First-principles data

Na_Ir in rutile-type iridium dioxide (1 in 8) was studied in r2SCAN, where its density of states within about 0.4 eV of the Fermi level equals 0.506 states/eV per atom.

Within HISS, a neutral Cu vacancy in Ti5MoCu2 (I4/mmm) (32-atom cell) is found to have a density of states within about 0.4 eV of the Fermi level of 0.876 states/eV per atom.